[r2SCAN+D4] H2O6Rh3S2Se2Y4(0001) (P-3m1): surface energy = 0.2 J/m²
[r2SCAN] AlCo3O6(0001) (R3), spin-restricted (remark: may be polar): surface energy = 2.3 J/m²
[r2SCAN] N9Ta7(10-11) (P321): surface energy = 2.1 J/m²
[r2SCAN] FIrO15Pt7(01-11) (P32): surface energy = 1.7 J/m²
[r2SCAN] LaAlWO6 (P-31c), (10-11) surface: surface energy = 1.1 J/m²
[r2SCAN] SrLa8Zr7N16 (P1), (103) surface: surface energy = 0.9 J/m²
[r2SCAN] Cu3Ge4Ni9Si2(10-11) (P-62m), spin-restricted: surface energy = 1.5 J/m²
[r2SCAN] Gd8Si4O19 (P1), (100) surface: surface energy = 0.9 J/m²
[r2SCAN+rVV10] InO4V(011) (Pnma): surface energy = 1.0 J/m²
[PBEsol] B2C2Mg(001) (Cmce): surface energy = 1.6 J/m²
[r2SCAN] OSc2Sn(10-11) (P3121): surface energy = 1.2 J/m²
[r2SCAN+rVV10] SeSnSr4Te(211) (I212121) (remark: may be polar): surface energy = 0.7 J/m²